Within DFT-PBEsol, the (101) BaCo<sub>2</sub>N<sub>2</sub> surface (I4/mcm) (film 10.0 angstroms in thickness) is found to have a surface energy of 1.19 J/m2.
Al substituting for Sn (site 1 of 2) in Sn2GeSSe5 (P3m1) (1 in 8) was studied in SCAN+rVV10, where its calculated gap between filled and empty levels equals 0.000 eV.
the (001) orthorhombic bismuth manganese trioxide surface (film 5.4 angstroms in thickness) was studied in DFT (r2SCAN), where its surface energy equals 0.53 J/m2.
Ge-site Al (site 3 of 7) in Sn<sub>3</sub>Ge<sub>7</sub>Si<sub>2</sub> (Cm) (1 of 21 replaced) was studied in hybrid DFT (HSE06), where its density of states within about 0.4 eV of the Fermi level equals 0.109 states/eV per atom.
Sc-site Ti in ScCu<sub>5</sub> (F-43m) (1 of 4 replaced) was studied in DFT (r2SCAN), where its density of states within about 0.4 eV of the Fermi level equals 0.511 states/eV per atom.
Within hybrid DFT (HSE06), a neutral vanadium monovacancy in UV<sub>2</sub> (Fd-3m) (24-atom cell, V-rich growth conditions) (remark: doubtful: it includes the strain energy of another functional's geometry) is found to have a formation energy of -0.96 eV.
Within DFT (r2SCAN), V<sub>6</sub>Ga<sub>2</sub>CN (C2/m) is found to have a formation energy of -0.65 eV/atom.
MgAlGaS<sub>2</sub>Se<sub>2</sub> (P1) was studied in DFT (LDA) (remark: doubtful), where its hole mass (harmonic mean over directions) equals 1.292 m_e.